crystal	space group	theory	formation energy per atom [eV atom⁻¹]	expt.
Na2ScSbSe4	P2/m, No. 10	r2SCAN+rVV10	-1.28	-
tantalum telluride TaTe2	R-3m, No. 166	r2SCAN+rVV10	-0.39	-
silver chromium chloride Ag3CrCl7	Cm, No. 8	r2SCAN+U+rVV10	-0.82	-
barium palladium platinum antimonide Ba2Pd4PtSb3	P-4m2, No. 115	DFT (r2SCAN)	-0.76	-
Zr-V-Zn compound Zr2VZn	P4/mmm, No. 123	DFT (r2SCAN)	-0.18	-
tin vanadium chloride SnV2Cl6	C2/m, No. 12	r2SCAN+U+rVV10	-1.40	-
sodium titanium selenide Na2TiSe3	P2_1/m, No. 11	DFT (r2SCAN)	-1.34	-
neodymium cobalt germanide Nd2CoGe2	C2/m, No. 12	DFT (r2SCAN)	-0.71	-
MnIn2SbO8	Cmmm, No. 65	r2SCAN+U	-1.64	-
yttrium titanium oxide Y2Ti2O7	Cmc2_1, No. 36	DFT (r2SCAN)	-3.59	Y2Ti2O7 (Fd-3m): formation enthalpy = -3874 kJ/mol (298 K)
yttrium actinium plutonium oxide YAcPuO6	P-31c, No. 163	r2SCAN+U	-3.31	-
Ba-Zn-Bi compound BaZnBi3	Pmn2_1, No. 31	r2SCAN+rVV10	-0.40	-